[PBEsol on HSE06 geometries] alpha-gallium mononitride, iron incorporated on the gallium sublattice adjacent to phosphorus incorporated on the nitrogen sublattice (FeGa–PN), charge +1, spin 2, about C3v symmetry, nucleus: Ga with 4 N at 1.96 Å, 5.58 Å from the atom with the most spin (remark: may be spin-contaminated): CQ(⁶⁹Ga) = -0.04 MHz, Voronoi spin population of the atom = 0.000 electrons
[DD-PBE0 on HSE06 geometries] beta-gallium sesquioxide (No. 12), aluminum incorporated on the gallium sublattice adjacent to beryllium incorporated on the gallium sublattice (AlGa–BeGa), charge +1, spin 1, on the Ga site with 4 O at a mean 1.84 Å and the Ga site with 6 O at a mean 2.00 Å, about C1 symmetry, nucleus: Ga with 6 O at 1.91 to 2.18 Å, 2.18 Å from the atom with the most spin: CQ(⁶⁹Ga) = 27.8 MHz, Voronoi spin population of the atom = -0.005 electrons